Calculated properties

r2SCAN gives the 60 Ga atoms in non-crystalline Ga-Zn oxide of metal composition Ga:Zn = 5:1 (quenched structure 3, no defects) (remark: not checked against measurements; a learned potential made the glass) an rms deviation of per-atom initial-state Ga 1s shifts from their mean of 0.23 eV, a minimum initial-state Ga 1s binding energy shift relative to the mean of -0.42 eV and a maximum initial-state Ga 1s binding-energy shift relative to the mean over these atoms of 0.62 eV.
r2SCAN predicts that the 6 Ga atoms in amorphous 10:1:1 indium-gallium-zinc oxide (quenched structure 6, no defects) (remark: not checked against measurements; a learned potential made the glass) has an rms deviation of per-atom initial-state Ga 1s shifts from their mean of 0.19 eV, a minimum initial-state Ga 1s binding energy shift relative to the mean of -0.28 eV and a maximum initial-state Ga 1s binding-energy shift relative to the mean over these atoms of 0.29 eV.